Computed values

According to r2SCAN, fluorine substituting for oxygen in amorphous InGaZnO4 (where the host O had one 1.82 Å bond to Ga and two bonds to In of 2.10 and 2.11 Å) (remark: a learned potential made the glass; not checked against measurements; one site in one model) has a Fermi level, counted upwards from the conduction band minimum, at which the ion takes two electrons and parts into a neutral O vacancy and a distant ion (charge +1) of 0.84 eV.

At the HISS level, one F atom replacing one O atom in amorphous In-Ga-Zn oxide (In:Ga:Zn atomic ratio 1:3:2) (O site, originally CN = 3 with r(O–Ga) = 1.86, 1.89 Å and r(O–In) = 2.19 Å) (remark: a learned potential made the glass; not checked against measurements; one site in one model) shows a Fermi level, counted upwards from the conduction band minimum, at which the ion takes two electrons and parts into a neutral O vacancy and a distant ion (charge +1) of 0.00 eV.

According to HISS, F on O's site in amorphous In-Zn oxide (In:Zn = 1:2) (at an O site originally bonded to Zn at 1.92 Å, Zn at 1.99 Å, Zn at 2.08 Å, In at 2.10 Å) (remark: a learned potential made the glass; not checked against measurements; one site in one model) has a Fermi level, counted upwards from the conduction band minimum, at which the ion takes two electrons and parts into a neutral O vacancy and a distant ion (charge +1) of 0.27 eV.

According to HSE06, one F atom replacing one O atom in amorphous In-Ga-Zn oxide (In:Ga:Zn atomic ratio 1:4:1) (O site originally coordinated by three Ga at 1.85, 1.90 and 2.13 Å and one Zn at 2.20 Å) (remark: a learned potential made the glass; not checked against measurements; one site in one model) has a Fermi level, counted upwards from the conduction band minimum, at which the ion takes two electrons and parts into a neutral O vacancy and a distant ion (charge +1) of 0.46 eV.